(110)-oriented orthorhombic zinc silicon nitride surface
functional: r2SCAN+rVV10
remark: may be polar
surface energy σ: 2.57 J m⁻²

(110)-oriented Mg5Sn3P6Te2 surface (I-43m)
functional: r2SCAN+rVV10
surface energy σ: 0.83 J m⁻²

AgTaS3 (Cmcm), (011) surface
functional: r2SCAN+rVV10
surface energy σ: 0.50 J m⁻²

(103)-oriented Ba2FeTiO6 surface (I4/mmm)
functional: r2SCAN
surface energy σ: 1.17 J m⁻²

NiAs-type MgTe (P63/mmc), (11-20) surface
functional: r2SCAN+rVV10
surface energy σ: 0.58 J m⁻²

(100)-oriented SrCaN surface (F-43m)
functional: r2SCAN+rVV10
surface energy σ: 0.56 J m⁻²

(10-10)-oriented TiP-type zirconium monoarsenide surface (P63/mmc)
functional: r2SCAN
surface energy σ: 1.17 J m⁻²

(320)-oriented CdZn2Sn3N6 surface (Pna21)
functional: r2SCAN+rVV10
surface energy σ: 1.70 J m⁻²

Ca3LaO4 (Pm-3m), (210) surface
functional: r2SCAN
surface energy σ: 0.89 J m⁻²

(010)-oriented FeGaB surface (Cmcm)
functional: r2SCAN
surface energy σ: 0.59 J m⁻²

Nb4SiS4 (I4/mcm), (100) surface
functional: r2SCAN
surface energy σ: 0.01 J m⁻²

(111)-oriented cubic holmium pyrogermanate surface
functional: r2SCAN
remark: may be polar
surface energy σ: 1.82 J m⁻²